First-principles data

According to optB88-vdW, Ir substituting for Si in 2H-silicon carbide (2.78% Ir-doped) (remark: doubtful) has a net spin moment of the cell of 1 μB and a largest spin moment on one atom of 0.373 μB. At the PBEsol level, Ga substituting for Cd (next to 1 Se and 3 Te) in ZnCd₃SeTe₃ in Pmm2, no. 25 (1 out of 12) (remark: doubtful) shows a net spin moment of the cell of 0.239 μB and a largest spin moment on one atom of 0.046 μB. At the r²SCAN+D3(BJ)-ATM level, Br substituting for O in cubic BaZrO3 in Pm-3m (1 in 24) (remark: doubtful) shows a net spin moment of the cell of 0.001 μB and a largest spin moment on one atom of 0.018 μB. At the r²SCAN+D3(BJ)-ATM level, Re substituting for Lu in fergusonite LuNbO4 in C2/c (1 in 4) shows a net spin moment of the cell of 2 μB. According to rVV10, S substituting for Cl (2-fold site) in TaOCl₂Br in C2/m, no. 12 (1 out of 12) has a net spin moment of the cell of 1 μB and a largest spin moment on one atom of 0.668 μB. According to AM05, Ir substituting for Cu in stannite Cu2HgSiTe4 in I-42m (1 in 8) (remark: doubtful: the moment doesn't fit the electron count, so bands are partly filled on this k-mesh) has a net spin moment of the cell of 0.691 μB and a largest spin moment on one atom of 0.248 μB. At the PBEsol level, the neutral Si self-interstitial in ordered Sn₀.₂Si₀.₈ in Imma, no. 74 (50 atoms/cell) (remark: doubtful: it relaxed to a cell whose proportions differ from the given one's by over 8%) shows a net spin moment of the cell of 0.229 μB and a largest spin moment on one atom of 0.039 μB. According to r²SCAN+SOC, Nb substituting for In in zinc-blende InAs in F-43m (25% Nb) has a net spin moment of the cell of 1.932 μB, a largest spin moment on one atom of 1.308 μB and a largest orbital moment on one atom, in size of 0.042 μB. At the SCAN+rVV10 level, a neutral Fe vacancy in Ba₃TiFe₂O₉ (barium titanium iron oxide) in P3̄m1, no. 164 (30 atoms/cell) shows a net spin moment of the cell of 10 μB and a largest spin moment on one atom of 2.332 μB. At the r2SCAN level, a neutral Ru vacancy (site 2 of 2) in Y₃RuO₆ (yttrium ruthenium oxide) in R3̄, no. 148 (40 atoms/cell) shows a net spin moment of the cell of 6 μB and a largest spin moment on one atom of 2.065 μB. At the LDA level, As substituting for Zn in cubic zinc sulphide (1 out of 27) (remark: doubtful: the moment doesn't fit the electron count, so bands are partly filled on this k-mesh) shows a net spin moment of the cell of 0.750 μB and a largest spin moment on one atom of 0.450 μB. According to r2SCAN, a neutral Cd vacancy (site 1 of 2) in MgCd₂Te₃ (magnesium cadmium telluride) in P2₁, no. 4 (24 atoms/cell) (remark: doubtful: the moment doesn't fit the electron count, so bands are partly filled on this k-mesh) has a net spin moment of the cell of 1.576 μB and a largest spin moment on one atom of 0.251 μB. According to PBEsol, Cr substituting for Sn in rock-salt SnTe in Fm-3m (1 in 16) has a net spin moment of the cell of 4 μB and a largest spin moment on one atom of 3.790 μB. At the PBEsol level, Zn substituting for B in BaLiBO₃ in P2₁/c, no. 14 (25% Zn-doped) shows a net spin moment of the cell of 0.999 μB and a largest spin moment on one atom of 0.262 μB. According to mTASK, a neutral Mg antisite on the In site (site 1 of 2) in MgIn₂HfO₆ (magnesium indium hafnium oxide) in R3, no. 146 (40 atoms/cell) has a net spin moment of the cell of 1 μB and a largest spin moment on one atom of 0.128 μB. According to PBEsol, Nb substituting for Hf in Ba3Hf2ZrO9 in P-3m1 (1 in 6) (remark: doubtful: the moment doesn't fit the electron count, so bands are partly filled on this k-mesh) has a net spin moment of the cell of 0.778 μB and a largest spin moment on one atom of 0.246 μB.